Computed values

CaY2CF4 in R-3m
functional: DFT-r2SCAN
net spin moment: 0.00 Bohr magnetons per atom

AlTaO4 (aluminum orthotantalate) in Cmmm, #65
functional: r2SCAN+rVV10
net spin moment: 0.00 Bohr magnetons per atom

Fe2TlP2 in I4/mmm, #139
functional: DFT-r2SCAN
net spin moment: 0.00 Bohr magnetons per atom

Y5IrPt2Sb2 in Cmcm
functional: r2SCAN+rVV10
net spin moment: 0.00 Bohr magnetons per atom

Li2NH (dilithium imide) in Pnma, #62
functional: r2SCAN+rVV10
net spin moment: 0.00 Bohr magnetons per atom

Sr2PO3N in C2/m, #12
functional: DFT-r2SCAN
net spin moment: 0.00 Bohr magnetons per atom

AcRh in Cmcm, #63
functional: DFT-PBE
net spin moment: 0.00 Bohr magnetons per atom

AcS in Fm-3m
functional: DFT-r2SCAN
net spin moment: 0.00 Bohr magnetons per atom